First-principles data

formula & symmetry & system & functional & remark & result \\
\hline
NaBiTe$_2$ (11-20) & R3m & thickness t = 7.9 Å & PBEsol & - & mean distance to the nearest neighbour 2.877 Å; distance between the film's outermost nuclei 5.662 Å; shortest distance between two atoms 2.789 Å \\
In$_5$AlAs$_6$ & P3m1 & Cd at the In position (Cd$_{\mathrm{In}}$) (site 1 of 5), substituted fraction x = 1/15 & MACE-MPA-0 (machine-learned potential) & - & substitution energy 0.21 eV \\
TiSn$_2$Se$_6$ & R-3 & neutral interstitial Li atom (Li$_{\mathrm{i}}$), 36-atom host supercell & optB88-vdW & - & density of states within about 0.4 eV of the Fermi level 0.411 states/eV per atom \\
MgZnLa$_4$O$_8$ & Cmmm & - & PBE+D3(BJ) & doubtful & hole mass (harmonic mean over directions) 1.468 m_e \\
B2 RuZr (110) & - & thickness t = 6.9 Å & PBEsol & - & calculated band gap 0.00 eV \\
Al$_2$InGa$_3$Sb$_6$ & Cm & - & PET-MAD-S 1.6+D3(BJ) (machine-learned potential) & - & formation energy -0.21 eV/atom \\
wurtzite AlP (10-10) & - & thickness t = 13.4 Å & PBE+D3 & - & electron affinity 3.91 eV \\
IrNiGeSi & Pmm2 & (110) surface, 6.8 Å film & LDA & - & work function 4.94 eV \\
RbTlBi2O4 & C2 & - & PBE & doubtful & lattice constant b 9.577 Å \\
Fe$_5$Co (010) & Cmmm & thickness t = 8.0 Å & r2SCAN & - & calculated band gap 0.00 eV \\
TiSn$_2$SSe$_5$ & Cm & Sb at the Sn position (Sb$_{\mathrm{Sn}}$) (next to 1 S and 5 Se), substituted fraction x = 1/6 & PBE+D3(BJ) & - & density of states within about 0.4 eV of the Fermi level 0.279 states/eV per atom \\
HfZrCO & R3m & - & PBEsol & - & lattice constant a 3.241 Å; lattice constant c 16.03 Å; density 10.17 g/cm³; mean distance to the nearest neighbour 2.260 Å; shortest distance between two atoms 2.220 Å \\
TaSnS$_4$ & P-3m1 & neutral interstitial H atom (H$_{\mathrm{i}}$), relative to the pure elements, supercell of 24 atoms & r2SCAN+D3(BJ) & - & formation energy 0.84 eV \\
ordered SnS$_{0.75}$Se$_{1.25}$ & Pm & 2D form, 2-layer stack & HSE03 & - & calculated smallest direct gap 1.360 eV \\
Ti$_8$C$_5$ & R-3m & - & PBEsol & - & density of states within about 0.4 eV of the Fermi level 0.501 states/eV per atom \\
ordered TiSi$_{0.75}$Ge$_{0.25}$ & Fmmm & Zr at the Ti position (Zr$_{\mathrm{Ti}}$) (site 2 of 2), substituted fraction x = 1/16 & PBEsol & - & density of states within about 0.4 eV of the Fermi level 0.608 states/eV per atom \\
CuSb$_2$GaTe$_5$ & P3m1 & - & LDA & - & density of states within about 0.4 eV of the Fermi level 0.359 states/eV per atom \\
WMoCuAl$_5$ & P4/mmm & neutral antisite Al on the Cu sublattice (Al$_{\mathrm{Cu}}$), relative to the pure elements, supercell of 32 atoms & PET-OMat-S (machine-learned potential) & - & formation energy -0.73 eV \\
BaMoO$_3$ & Cmmm & Sc at the Mo position (Sc$_{\mathrm{Mo}}$), +2% biaxial strain in the (110) plane (indexed on the ordered cell), 16.7% Sc doping & PBEsol & - & lattice constant a 5.625 Å; lattice constant b 5.786 Å; lattice constant c 4.091 Å; mean distance from the doped site to its 6 nearest neighbours 2.097 Å; change in volume per atom 0.908 % \\
ScAgGe & P31m & neutral interstitial Ag (Ag$_{\mathrm{i}}$), 27-atom host supercell & PBEsol & - & density of states within about 0.4 eV of the Fermi level 0.357 states/eV per atom \\
ZnSiN$_2$ (11-20) & R3m & thickness t = 4.6 Å & vdW-DF-cx & doubtful: it includes the strain energy of another functional's geometry & surface energy 1.85 J/m2 \\
Heusler LiPd$_2$Ge (110) & - & thickness t = 8.5 Å & PBEsol & - & mean distance to the nearest neighbour 2.528 Å; distance between the film's outermost nuclei 7.184 Å; shortest distance between two atoms 2.472 Å \\
cubic ScF$_3$ & - & Zr at the Sc position (Zr$_{\mathrm{Sc}}$), substituted fraction x = 1/8 & PBE & - & lattice constant a 4.087 Å; mean distance from the doped site to its 6 nearest neighbours 2.053 Å; change in volume per atom 1.897 % \\
ordered Si$_{2.5}$Ge$_{0.5}$C$_2$ & Cm & neutral C vacancy (V$_{\mathrm{C}}$) (site 1 of 4), relative to the pure elements, supercell of 30 atoms & PET-OMat-S (machine-learned potential) & - & formation energy 3.08 eV \\